Simulation summary

When an Ag atom occupying an Al lattice site (site 3 of 4) in NbMoCoAl₉ in P312 (sublattice concentration 1/27) is calculated with DFT-r2SCAN, the substitutional energy is 1.28 eV.

We ran DFT-r2SCAN on CoPtB₂ in C2/m and found that its electronic DOS in a window of about ±0.4 eV centered on the Fermi energy is 0.332 states/eV per atom, its G_VRH is 41.44 GPa, its VRH Young's modulus is 117.3 GPa, its Poisson's ratio (Voigt–Reuss–Hill average) is 0.415, its longitudinal wave velocity of the polycrystalline aggregate is 4.818 km s⁻¹ and its polycrystalline transverse sound velocity is 1.837 km s⁻¹.

When NaAgIn₂Te₄ in I4̄2m is calculated with DFT-PBEsol, the K0 is 33 GPa.

When a Sn atom occupying a Pt lattice site in PtTe in R3̄m (doped with 7.14% tin) is calculated with rVV10, the electronic DOS in a window of about ±0.4 eV centered on the Fermi energy is 0.520 states/eV per atom.

We ran DFT-r2SCAN on CoPt₂ in P6̄2m and found that its electronic DOS in a window of about ±0.4 eV centered on the Fermi energy is 0.830 states/eV per atom, its spin polarisation in the vicinity of the Fermi level is -61.58 % and its maximum site-projected spin moment is 2.312 μ_B.

When a Pb₂CdS₃(100) slab in Immm (film 8.0 angstroms in thickness) is calculated with DFT-PBEsol, the electron affinity χ is 3.38 eV.

When a neutral At vacancy in Tl₃OAt in P6₃/mmc (30 atoms/cell) is calculated with DFT-r2SCAN, the mean outward displacement of first-shell atoms from the defect site is -0.007 Å and the max. displacement of host atoms is 0.104 Å.

When an ordered Hg₀.₄Zn₀.₆Se₀.₄Te₀.₆(112̄0) slab in R3m (film 8.6 angstroms in thickness) is calculated with DFT-HSE06, the surface energy σ is 0.21 J m-2.

We ran HISS on an Au atom occupying a Ni lattice site in LaNiCuGa in R3m (sublattice concentration 1/8) and found that its electronic DOS in a window of about ±0.4 eV centered on the Fermi energy is 0.504 states/eV per atom.

We ran DFT (LDA) on a Ni₃B(100) slab in Cmcm (film 5.4 angstroms in thickness) and found that its E_vac − EF is 5.06 eV.

When Ni2CuGe4 in R-3m is calculated with SevenNet-0 (machine-learned potential), the c44 is 12.71 GPa, the Poisson's ratio (Voigt–Reuss–Hill average) is 0.433, the longitudinal wave velocity of the polycrystalline aggregate is 4.057 km s⁻¹, the polycrystalline transverse sound velocity is 1.390 km s⁻¹ and the ΘD (elastic) is 189.7 K.

We ran DFT-PBEsol on Sn substituting for Ga (site 3 of 4) in Ga2PAs in P1 (under +2% of biaxial strain in the (010) plane ({110} on the underlying cubic axes), 1 in 16) (remark: doubtful) and found that its substitutional energy is 1.32 eV.

We ran MS-B86bl on Co₂PtCu₂ in Immm and found that its net magnetic moment μ is 0.77 Bohr magnetons per atom.

When TiV₅Co₅Ir in Cm is calculated with DFT-r2SCAN, the net magnetic moment μ is 0.89 Bohr magnetons per atom.

We ran DFT-HSE06 on a Re atom occupying a Ta lattice site (next to 3 N and 3 O) in gamma-TaNO (sublattice concentration 1/12) (remark: doubtful: two programs disagree under PBEsol) and found that its substitutional energy is 5.52 eV.

When the (10-11) surface of IrPt in R-3m (4.7 Å film) is calculated with DFT-r2SCAN, the electronic DOS in a window of about ±0.2 eV centered on the Fermi energy is 1.329 states/eV per atom.